Simulation summary

bare Cu(111), C atom (bonded to H, 2 C and Ru; one of 4 alike) of intact adsorbed tricarbonyl(1,3-cyclohexadiene)ruthenium, coverage 1.14 per nm²
functional: r2SCAN ΔSCF on r2SCAN+rVV10 geometries
remark: its lab check passed, but had no case like this; at best metastable, as a reacted form is lower; a charge-transfer final state, so the main line may lie higher
C 1s binding energy (referenced to the Fermi level, calibrated to one measured line): 284.76 eV

non-crystalline SiO<sub>2</sub> carrying 4.1 OH per nm² of surface, C atom (in a molecule with no bond to the surface; bonded to H and 2 C; one of 5 alike) of intact adsorbed benzaldehyde, adsorbed at a surface density of 0.69 × 10¹⁴ per cm²
functional: PBEsol ΔSCF on r2SCAN+rVV10 geometries
remark: its lab check passed, but had no case like this; one small patch, and a learned potential made the glass; the surface is metastable, as it has a lower form; at best metastable, as a reacted form is lower
C 1s BE (vs. E<sub>vac</sub> of the adsorbate-free surface, one-point calibration to experiment): 290.26 eV

non-crystalline HfO<sub>2</sub> carrying 6.7 OH per nm² of surface, C atom (bonded to 3 H and C; one of 3 alike) of intact adsorbed NEt3, adsorbed at a surface density of 0.84 × 10¹⁴ per cm²
functional: r2SCAN ΔSCF on r2SCAN+rVV10 geometries
remark: its lab check passed, but had no case like this; one small patch, and a learned potential made the glass
C 1s BE (vs. E<sub>vac</sub> of the adsorbate-free surface, one-point calibration to experiment): 289.62 eV

clean (110) surface of molybdenum, C atom (bonded to 3 H and C) of intact adsorbed BuOH, adsorbed at a surface density of 0.89 × 10¹⁴ per cm²
functional: r2SCAN ΔSCF on r2SCAN+rVV10 geometries
remark: its lab check passed, but had no case like this; the hole is probably overscreened in this small cell
C 1s binding energy (referenced to the Fermi level, calibrated to one measured line): 284.88 eV

Ru(0001) slab with an ordered (2×2) overlayer of O adatoms in threefold hcp positions (¼ monolayer), C atom (bonded to 2 H and 2 C) of intact adsorbed EtCOOH, adsorbed at a surface density of 0.99 × 10¹⁴ per cm²
functional: PBEsol ΔSCF on r2SCAN+rVV10 geometries
remark: its lab check passed, but had no case like this; the hole is probably overscreened in this small cell
C 1s binding energy (referenced to the Fermi level, calibrated to one measured line): 285.56 eV

Si(100)-(2×1) with two Cl atoms per dimer, one at each end, C atom (in C2HF3O2; bonded to 3 F and C) of reacted CF3COOH (inserted into a surface Si-Si bond), adsorbed at a surface density of 0.85 × 10¹⁴ per cm²
functional: r2SCAN ΔSCF on r2SCAN+rVV10 geometries
remark: other products may be lower; less sure, as electrons probably drifted into a level that the hole pulls down
C 1s BE (vs. E<sub>vac</sub> of the adsorbate-free surface, one-point calibration to experiment): 297.40 eV

β-Si3N4(0001) with 6.0 NH2 and 6.0 NH per nm², C atom (in C2H11AlHfN3; bonded to 3 H and Al; C-Al 2.00 Å) of the adsorbed product of the step Hf-N-H* + AlMe3 → Hf-N-AlMe2* + CH4 (earlier: HfCl4 binds at N-H and loses Cl as HCl, then NH3 replaces the grafted group's Cl with NH2, releasing HCl (three times)), coverage 0.67 per nm²
functional: HSE06 ΔSCF on r2SCAN+rVV10 geometries
remark: its lab check passed, but had no case like this; the product may have lower forms
C 1s BE (vs. E<sub>vac</sub> of the adsorbate-free surface, one-point calibration to experiment): 287.08 eV

bare W(110), C atom (in C5H15N2Si; bonded to 3 H and Si, and to W of the surface) of reacted SiMe2(NMe2)2 (split into C5H15N2Si (on W) and CH3 (on W)), coverage 0.88 per nm²
functional: PBEsol ΔSCF on r2SCAN+rVV10 geometries
remark: its lab check passed, but had no case like this; other products may be lower
C 1s binding energy (referenced to the Fermi level, calibrated to one measured line): 284.04 eV